Crystal  System  Theory  Remark  Result
the aqueous cleavage of the Si-O bond of Si(OH)2F-OSi(OH)3 (a cluster model of SiO2) by HF2⁻  6 further explicit waters, etchant at 1 mol/L, an alternative to the lowest path found, associative path  ωB97M-V/C-PCM//B3LYP-D4  this method missed its lab check  Gibbs energy of activation at 25 °C taken as the largest increase from the reactants or any preceding minimum 37.2 kJ mol⁻¹
hydrolysis of the silicon-oxygen (Si-O) bond of the SiO2 model cluster SiF3-OSi(OH)3 in water, promoted by ethanoic acid  3 extra explicit H2O, [etchant] = 1 M, associative alternative to the lowest pathway found  r2SCAN-D4/SMD//B3LYP-D4  this method missed its lab check  Gibbs energy of activation at 25 °C taken as the largest increase from the reactants or any preceding minimum 27.6 kJ mol⁻¹
cleavage of the W–O bond by NH3 in water for the WO2(OH)-OWO2OH cluster model of WO3  3 extra explicit H2O, [etchant] = 1 M, incoming ligand coordinates to the metal first  ωB97M-V/SMD//B3LYP-D4  this method missed its lab check; the metal has fewer neighbors than in many solids, so may react far more easily than its film; the metal may hold too few waters; ωB97M-V's barriers on metals are below measured ones; forms with a further bridge, which can be much lower, were left out  Gibbs energy of activation at 25 °C taken as the largest increase from the reactants or any preceding minimum 53.7 kJ mol⁻¹; lg(k/s⁻¹) per bond from Eyring theory at 25 °C and c(etchant) = 1 mol/L 3.4
aqueous oxidation of the Si-Si bond of Si(OH)3-SiH2CH3 (a cluster model of carbon-doped silicon) by peracetic acid  3 extra explicit H2O, [etchant] = 1 M, multistep oxidation pathway  LC-ωPBE-D3(BJ)/SMD//B3LYP-D4  this method missed its lab check  Gibbs energy of activation at 25 °C taken as the largest increase from the reactants or any preceding minimum 90.9 kJ mol⁻¹; lg(k/s⁻¹) per bond from Eyring theory at 25 °C and c(etchant) = 1 mol/L -3.1
wet chemical oxidation of the Ge-Sn bond in GeSn (cluster model GeF3-SnH3) by HO2⁻ in water  3 further explicit waters, etchant at 1 mol/L, a second alternative to the lowest path found, multistep oxidation  PBE0-D3(BJ)/SMD//B3LYP-D4  this method missed its lab check; rough, as a constrained structure stands in for a saddle  Gibbs energy of activation at 25 °C taken as the largest increase from the reactants or any preceding minimum 75.1 kJ mol⁻¹
Si–Si bond oxidation in SiH(OH)2-SiH3 (Si cluster model) by aqueous ClO⁻  alternative to the lowest reaction path found, via single-step oxidation, 3 extra explicit waters, c(etchant) = 1 mol/L  ωB97M-V/C-PCM//B3LYP-D4  this method missed its lab check; rough, as a constrained structure stands in for a saddle; only the oxidant's O transfer was searched, and its Cl transfer may be much faster  Gibbs energy of activation at 25 °C taken as the largest increase from the reactants or any preceding minimum 40.8 kJ mol⁻¹
reaction in which H3PO4 cleaves the Ti–N bond of TiF3-NHTi(OH)3, a model fragment of an oxidised titanium nitride surface, in an aqueous medium  3 extra explicit H2O, [etchant] = 1 M, incoming ligand coordinates to the metal first  r2SCAN-D4/SMD//B3LYP-D4  this method missed its lab check; rough, as its top isn't a saddle; the metal has fewer neighbors than in many solids, so may react far more easily than its film; the metal may hold too few waters; ωB97M-V's barriers on metals are below measured ones; forms with a further bridge, which can be much lower, were left out  Gibbs energy of activation at 25 °C taken as the largest increase from the reactants or any preceding minimum 30.9 kJ mol⁻¹; lg(k/s⁻¹) per bond from Eyring theory at 25 °C and c(etchant) = 1 mol/L 7.4
the aqueous cleavage of the Si-Si bond of SiHF2-SiH3 (a cluster model of silicon) by OH⁻ with N(CH3)4⁺  3 further explicit waters, etchant at 1 mol/L, its parts already together, an alternative to the lowest path found, associative path  LC-ωPBE-D3(BJ)/SMD//B3LYP-D4  this method missed its lab check; rough, as a constrained structure stands in for a saddle  Gibbs energy of activation at 25 °C taken as the largest increase from the reactants or any preceding minimum 69.1 kJ mol⁻¹
aqueous cleavage of the Si-C bond of SiF3-CH=CH2 (a cluster model of a low-k film, as made or after a plasma) by HF  3 additional explicit water molecules, 1 M etchant, associative mechanism  PBE0-D3(BJ)/SMD//B3LYP-D4  this method missed its lab check  Gibbs energy of activation at 25 °C taken as the largest increase from the reactants or any preceding minimum 102.9 kJ mol⁻¹; lg(k/s⁻¹) per bond from Eyring theory at 25 °C and c(etchant) = 1 mol/L -5.2
aqueous Al–Sb oxidation reaction between H2O2 and the Al(OH)2(H2O)–SbH2 molecular cluster model of AlSb  3 extra explicit H2O, [etchant] = 1 M, multistep oxidation pathway  r2SCAN-D4/SMD//B3LYP-D4  this method missed its lab check; the metal has fewer neighbors than in many solids, so may react far more easily than its film; the metal may hold too few waters; ωB97M-V's barriers on metals are below measured ones  Gibbs energy of activation at 25 °C taken as the largest increase from the reactants or any preceding minimum 22.5 kJ mol⁻¹; lg(k/s⁻¹) per bond from Eyring theory at 25 °C and c(etchant) = 1 mol/L 8.9
H3O⁺-assisted cleavage of the Ge–Si bond by HF in water for the GeH2(OH)-SiH3 cluster model of SiGe  3 extra explicit H2O, [preassociated etchant] = 1 M, associative alternative to the lowest-energy path found  r2SCAN-D4/SMD//B3LYP-D4  this method missed its lab check; ωB97M-V's barriers for Ge and SiGe are far above those from measured etch rates  Gibbs energy of activation at 25 °C taken as the largest increase from the reactants or any preceding minimum 165.1 kJ mol⁻¹
the aqueous cleavage of the Si-O bond of SiF3-OSi(OH)3 (a cluster model of SiO2) by water (helped by HF)  3 further explicit waters, etchant at 1 mol/L, associative path  PBE0-D3(BJ)/SMD//B3LYP-D4  this method missed its lab check; another of the molecules may react from a side branch more easily  Gibbs energy of activation at 25 °C taken as the largest increase from the reactants or any preceding minimum 38.8 kJ mol⁻¹; lg(k/s⁻¹) per bond from Eyring theory at 25 °C and c(etchant) = 1 mol/L 6.0
aqueous cleavage of the Si-O bond of SiH(SiH3)2-OH (a cluster model of silicon) by water (helped by H3PO4)  3 additional explicit water molecules, 1 M etchant, associative mechanism  ωB97M-V/SMD//B3LYP-D4  this method missed its lab check  Gibbs energy of activation at 25 °C taken as the largest increase from the reactants or any preceding minimum 60.6 kJ mol⁻¹; lg(k/s⁻¹) per bond from Eyring theory at 25 °C and c(etchant) = 1 mol/L 2.2; per-bond log_10(k_TST/L mol⁻¹ s⁻¹) at 25 °C in the dilute limit 2.2
Ge-Si bond breaking by acid hydrolysis (H3O⁺, aqueous) in the GeH(SiH3)(OH)-SiH3 cluster model of SiGe  microsolvated with 3 more H2O, 1 mol/L etchant, alternative to the lowest pathway located, D mechanism  ωB97M-V/C-PCM//B3LYP-D4  this method missed its lab check; rough, as a constrained structure stands in for a saddle; probably too high, as the hydronium must stay beside the bond; ωB97M-V's barriers for Ge and SiGe are far above those from measured etch rates  Gibbs energy of activation at 25 °C taken as the largest increase from the reactants or any preceding minimum 202.3 kJ mol⁻¹
aqueous oxalic acid attack on the Zn-O bond joining Zn(OH)(H2O)2 and OIn(OH)2(H2O) in a cluster model of an In/Ga/Zn/Sn oxide like IGZO or ITO  3 extra explicit H2O, [etchant] = 1 M, incoming ligand coordinates to the metal first  ωB97M-V/SMD//B3LYP-D4  this method missed its lab check; the metal has fewer neighbors than in many solids, so may react far more easily than its film; the metal may hold too few waters; ωB97M-V's barriers on metals are below measured ones; forms with a further bridge, which can be much lower, were left out  Gibbs energy of activation at 25 °C taken as the largest increase from the reactants or any preceding minimum 31.6 kJ mol⁻¹; lg(k/s⁻¹) per bond from Eyring theory at 25 °C and c(etchant) = 1 mol/L 7.2
aqueous Si-Si cleavage reaction between HF and the SiH(SiH3)2-SiH3 cluster model of silicon  1 extra explicit H2O, etchant concentration 1 mol/L, stepwise via adduct  r2SCAN-D4/SMD//B3LYP-D4  this method missed its lab check  Gibbs energy of activation at 25 °C taken as the largest increase from the reactants or any preceding minimum 160.4 kJ mol⁻¹; lg(k/s⁻¹) per bond from Eyring theory at 25 °C and c(etchant) = 1 mol/L -15.3
the aqueous cleavage of the Si-Si bond of SiF-Si at a corner of a ten-atom cage cut from silicon and capped with H, as on a (111) face (a cluster model of silicon) by HF with H3O⁺  3 further explicit waters, etchant at 1 mol/L, its parts already together, an alternative to the lowest path found, associative path  ωB97M-V/SMD//B3LYP-D4  this method missed its lab check; rough, as a constrained structure stands in for a saddle  Gibbs energy of activation at 25 °C taken as the largest increase from the reactants or any preceding minimum 123.1 kJ mol⁻¹
hydrolysis of SiH(GeH3)2–GeH3 (a cluster mimicking SiGe) at the Si–Ge bond promoted by H3PO4(aq)  with 3 extra water molecules treated explicitly, 1 mol L⁻¹ etchant, direct pathway involving no adduct  r2SCAN-D4/SMD//B3LYP-D4  this method missed its lab check; ωB97M-V's barriers for Ge and SiGe are far above those from measured etch rates  Gibbs energy of activation at 25 °C taken as the largest increase from the reactants or any preceding minimum 130.8 kJ mol⁻¹; lg(k/s⁻¹) per bond from Eyring theory at 25 °C and c(etchant) = 1 mol/L -10.1
Si–N bond cleavage by aqueous HF2⁻ in the silicon nitride cluster model Si(NH2)3-NH2  2 extra explicit H2O, [etchant] = 1 M, associative alternative to the lowest pathway found  PBE0-D3(BJ)/SMD//B3LYP-D4  this method missed its lab check; ωB97M-V's Si-N barriers are far below those from measured etch rates  Gibbs energy of activation at 25 °C taken as the largest increase from the reactants or any preceding minimum 47.8 kJ mol⁻¹
the aqueous cleavage of the In-N bond of In(OH)2(H2O)-NHIn(OH)2(H2O) (a cluster model of InN) by HF  3 further explicit waters, etchant at 1 mol/L, a path on which the metal first binds the new group  LC-ωPBE-D3(BJ)/SMD//B3LYP-D4  this method missed its lab check; the metal has fewer neighbors than in many solids, so may react far more easily than its film; the metal may hold too few waters; ωB97M-V's barriers on metals are below measured ones; forms with a further bridge, which can be much lower, were left out  Gibbs energy of activation at 25 °C taken as the largest increase from the reactants or any preceding minimum 58.8 kJ mol⁻¹; lg(k/s⁻¹) per bond from Eyring theory at 25 °C and c(etchant) = 1 mol/L 2.5
the aqueous cleavage of the Si-O bond of Si(OH)2-O in the ring Si(OH)2O(SiH2O) (a cluster model of strained SiO2) by water (helped by NH3)  3 further explicit waters, etchant at 1 mol/L, an alternative to the lowest path found, associative path  LC-ωPBE-D3(BJ)/SMD//B3LYP-D4  this method missed its lab check  Gibbs energy of activation at 25 °C taken as the largest increase from the reactants or any preceding minimum 22.7 kJ mol⁻¹
cleavage of the Si-N bond in Si(NH2)3-NH2 (Si3N4 cluster model) by aqueous HF in the presence of H3PO4  +3 explicit H2O, [etchant] = 1 mol/L, preassociated, alternative path 2 (not the lowest), associative  LC-ωPBE-D3(BJ)/SMD//B3LYP-D4  this method missed its lab check; rough, as a constrained structure stands in for a saddle; ωB97M-V's Si-N barriers are far below those from measured etch rates  Gibbs energy of activation at 25 °C taken as the largest increase from the reactants or any preceding minimum 56.1 kJ mol⁻¹
the aqueous cleavage of the Al-As bond of Al(OH)2(H2O)-AsH2 (a cluster model of AlAs) by acid hydrolysis with H3O⁺  3 further explicit waters, etchant at 1 mol/L, hydrolysis  ωB97M-V/SMD//B3LYP-D4  this method missed its lab check; the metal has fewer neighbors than in many solids, so may react far more easily than its film; the metal may hold too few waters; ωB97M-V's barriers on metals are below measured ones  Gibbs energy of activation at 25 °C taken as the largest increase from the reactants or any preceding minimum 42.5 kJ mol⁻¹; lg(k/s⁻¹) per bond from Eyring theory at 25 °C and c(etchant) = 1 mol/L 5.4
HF2⁻-mediated Ga–N bond scission in the GaN model cluster Ga(OH)F(H2O)-NHGa(OH)2(H2O) in water  3 additional explicit water molecules, 1 M etchant, alternative to the lowest pathway found, incoming group binds to the metal first  ωB97M-V/SMD//B3LYP-D4  this method missed its lab check; the metal has fewer neighbors than in many solids, so may react far more easily than its film; the metal may hold too few waters; ωB97M-V's barriers on metals are below measured ones; forms with a further bridge, which can be much lower, were left out  Gibbs energy of activation at 25 °C taken as the largest increase from the reactants or any preceding minimum 75.6 kJ mol⁻¹
cleavage of the Si–N bond by H3PO4 in water for the Si(OH)3-N(CH3)SiH3 cluster model of SiCN  3 additional explicit water molecules, 1 M etchant, associative mechanism  PBE0-D3(BJ)/SMD//B3LYP-D4  this method missed its lab check; ωB97M-V's Si-N barriers are far below those from measured etch rates  Gibbs energy of activation at 25 °C taken as the largest increase from the reactants or any preceding minimum 31.3 kJ mol⁻¹; lg(k/s⁻¹) per bond from Eyring theory at 25 °C and c(etchant) = 1 mol/L 7.3
rupture of the Si-N bond of Si(NHSiH3)2(OH)-NHSiH3 (cluster model of silicon nitride) in aqueous solution by the anion HO2⁻ with its O-O bond kept  3 additional explicit water molecules, 1 M etchant, associative mechanism  LC-ωPBE-D3(BJ)/SMD//B3LYP-D4  this method missed its lab check; ωB97M-V's Si-N barriers are far below those from measured etch rates  Gibbs energy of activation at 25 °C taken as the largest increase from the reactants or any preceding minimum 55.5 kJ mol⁻¹; lg(k/s⁻¹) per bond from Eyring theory at 25 °C and c(etchant) = 1 mol/L 3.1
breaking of the B–O bond in the [BF3-OSiH3]⁻ cluster model of borosilicate glass by aqueous OH⁻  with 3 extra water molecules treated explicitly, 1 mol L⁻¹ etchant, direct pathway involving no adduct  DLPNO-CCSD(T)/CBS//B3LYP-D4 plus ωB97M-V/SMD solvation  this method missed its lab check; continuum solvation is poor at so high a charge  Gibbs energy of activation at 25 °C taken as the largest increase from the reactants or any preceding minimum 194.4 kJ mol⁻¹; lg(k/s⁻¹) per bond from Eyring theory at 25 °C and c(etchant) = 1 mol/L -21.3
aqueous F⁻-assisted H2O2 oxidation of the Si-Si bond of SiF3-SiH3, a cluster model for silicon  nonconcerted oxidation, 3 additional explicit H₂O, 1 M preformed etchant complex  ωB97M-V/C-PCM//B3LYP-D4  this method missed its lab check  Gibbs energy of activation at 25 °C taken as the largest increase from the reactants or any preceding minimum 67.8 kJ mol⁻¹; log10 of the Eyring rate constant per bond (s⁻¹) at 25 °C and 1 M preassociated etchant 0.9
Ge-Ge scission by HF2⁻(aq) (Ge model cluster: Ge(GeH3)(OH)2-GeH3)  1 extra explicit H2O, etchant concentration 1 mol/L, stepwise via adduct  LC-ωPBE-D3(BJ)/SMD//B3LYP-D4  this method missed its lab check; with so few waters the barrier may be far off; ωB97M-V's barriers for Ge and SiGe are far above those from measured etch rates  Gibbs energy of activation at 25 °C taken as the largest increase from the reactants or any preceding minimum 131.5 kJ mol⁻¹; lg(k/s⁻¹) per bond from Eyring theory at 25 °C and c(etchant) = 1 mol/L -10.2
cleavage of the Si–O bond by HF in water for the Si(OH)F2-OSiH3 cluster model of SiO2  4 additional explicit water molecules, 1 M etchant, associative mechanism  r2SCAN-D4/SMD//B3LYP-D4  this method missed its lab check  Gibbs energy of activation at 25 °C taken as the largest increase from the reactants or any preceding minimum 32.1 kJ mol⁻¹; lg(k/s⁻¹) per bond from Eyring theory at 25 °C and c(etchant) = 1 mol/L 7.2
oxidation of GeH(SiH3)2-SiH3 (cluster model of SiGe) at the Ge-Si bond by CH₃CO₃H in the presence of HF in water  1 mol dm⁻³ preassociated etchant, 3 further water molecules treated explicitly, oxidation in one elementary step  ωB97M-V/SMD//B3LYP-D4  this method missed its lab check; ωB97M-V's barriers for Ge and SiGe are far above those from measured etch rates  Gibbs energy of activation at 25 °C taken as the largest increase from the reactants or any preceding minimum 118.4 kJ mol⁻¹; log10 of the Eyring rate constant per bond (s⁻¹) at 25 °C and 1 M preassociated etchant -7.9
aqueous cleavage of the Si-H bond of Si-H on the dimer of a nine-atom cage cut from Si(100) and capped with H (a cluster model of silicon) by HF with H3O⁺  adduct-free direct pathway, 1 M etchant as a preformed complex, 3 added explicit waters  LC-ωPBE-D3(BJ)/SMD//B3LYP-D4  this method missed its lab check  Gibbs energy of activation at 25 °C taken as the largest increase from the reactants or any preceding minimum 145.4 kJ mol⁻¹; log10 of the Eyring rate constant per bond (s⁻¹) at 25 °C and 1 M preassociated etchant -12.7